Simulation summary

formula; space group; system; theory; remark; (0001) out-of-plane strain [%]
CdNiSe2; R3m, rhombohedral; -0.8% equibiaxial strain in (0001); PBE; -; 0.759
FeIr3Sn4; R3, rhombohedral; +2.4% equibiaxial strain in (0001); PBEsol; not the ground state; -3.550
manganese bismuth; P63/mmc, hexagonal; -1.2% equibiaxial strain in (0001); PBEsol; -; 1.070
In3GaSe3S; P3m1; +1.2% biaxial strain in the (0001) plane; PBE+D3(BJ); -; -0.759
InGaBi2; R3m; -1.6% biaxial strain in the (0001) plane; LDA; -; 1.173
Pb2SeTe; R-3m, rhombohedral; +1% equibiaxial strain in (0001); PBEsol; -; -1.121
CdZn2S3; R3, rhombohedral; -2% equibiaxial strain in (0001); PBE; -; 1.371
HfMoN2; P-6m2, hexagonal; -2% equibiaxial strain in (0001); PBE; -; 1.915
Ni2Cu5; R-3m, rhombohedral; +1.2% equibiaxial strain in (0001); LDA; -; -0.882
Ti4VCN4; R3m; +1.5% biaxial strain in the (0001) plane; PBE; -; -0.973
Sr2Pd5Cd5; P-6m2, hexagonal; +1.2% equibiaxial strain in (0001); PBE; -; -0.875
hexagonal Gd2O3; P-3m1; -1% biaxial strain in the (0001) plane; PBEsol; -; 1.141
CdZnTe2; P3m1; +0.5% biaxial strain in the (0001) plane; PBE; -; -0.298
C5Si; P3m1, trigonal; +1.5% equibiaxial strain in (0001); PBEsol; -; -0.293
In3GaSbP3; R3m, rhombohedral; -0.5% equibiaxial strain in (0001); LDA; -; 0.329
Pt6GeSi2; P-62m, hexagonal; -1% equibiaxial strain in (0001); PBE; -; 1.715
KCu4As2; R-3m, rhombohedral; +1.5% equibiaxial strain in (0001); PBE; -; -0.805
Zr3Ge3N8; R3; -1% biaxial strain in the (0001) plane; r2SCAN; -; 0.416
BaSr2P2O8; R-3m; +1.5% biaxial strain in the (0001) plane; PBE; -; -0.918
CdHgZn2Te4; R3m, rhombohedral; +1.5% equibiaxial strain in (0001); PBEsol; -; -1.072
MgZnSSe; P3m1; -1.5% biaxial strain in the (0001) plane; PBE; -; 1.027
HfPtSe4; P-3m1, trigonal; -1.5% equibiaxial strain in (0001); rev-vdW-DF2; -; 1.426
Hf3Ti2Ga3; P63/mcm; +1.6% biaxial strain in the (0001) plane; PBEsol; -; -1.224
SnSi5; P3m1, trigonal; +1% equibiaxial strain in (0001); PBE; -; -0.399
2H-tungsten ditelluride; -; +2.4% equibiaxial strain in (0001); rev-vdW-DF2; -; -1.190
Cd2ZnS2Se; P3m1, trigonal; +0.75% equibiaxial strain in (0001); PBEsol; -; -0.585
CaCu5-type YNi5; -; +3% equibiaxial strain in (0001); PBEsol; -; -2.049
grattarolaite (Fe3PO7); -; -2.4% equibiaxial strain in (0001); PBE; not the ground state; 2.348
Mg2ZnO3; P-3m1, trigonal; +3% equibiaxial strain in (0001); PBEsol; -; -1.592
Sn4S7Te; P3m1, trigonal; +1.5% equibiaxial strain in (0001); r2SCAN+D3(BJ); -; -1.110
MgGe2ZrO5; P3m1, trigonal; -0.75% equibiaxial strain in (0001); r2SCAN+rVV10; -; 0.817
2H-SiC; P63mc; -0.75% biaxial strain in the (0001) plane; PBEsol; -; 0.160